Computed values

monoclinic Zr3CN2 [C2/m] by WC => density of electronic states g(E) within roughly 0.4 eV on either side of the Fermi level 0.289 states/eV per atom
Ga2TeS [Ima2] by DFT-PBEsol => V/N 23 Å3/atom
orthorhombic HfWNb2O8 [Cmm2] by r2SCAN+rVV10 => density of electronic states g(E) within roughly 0.4 eV on either side of the Fermi level 0.415 states/eV per atom
cubic LiAg2Bi [Fm-3m] by SevenNet-l3i5 (machine-learned potential) => V/N 21 Å3/atom